Simulation summary

| formula | symmetry | method | mean distance from the Sc site to its 6 nearest neighbours [Å] |
|---|---|---|---|
| Ba2Sc2O5 | C2/m | DFT-PBEsol | 2.238 |
| ScInSe3 | No. 11 | DFT-PBEsol | 2.699 |
| ScSbF6 | No. 12 | DFT-PBEsol | 2.015 |
| wolframite-type ScNbO4 | - | DFT-r2SCAN | 2.120 |
| Cu2InScO4 | No. 10 | DFT-r2SCAN | 2.135 |